{"compound": "non-crystalline InGaZnO4", "system": "Zn atom (neighbours O at 1.92, 1.94, 1.96 and 2.15 Å; nearest metal In at 2.88 Å; 3.4 Å from the defect) at an O vacancy (charge +2; the missing O was bonded to 2 Ga and 1 Zn; nearest metals Zn at 1.8 Å, Ga at 2.2 Å, Ga at 2.3 Å, Zn at 2.9 Å and Zn at 3.4 Å)", "method": "HSE06 on r²SCAN geometries", "remark": "such values missed their lab check; a learned potential made the glass", "⁶⁷Zn quadrupole coupling constant (C_Q) [MHz]": 27.2, "quadrupolar asymmetry parameter ηQ": 0.35}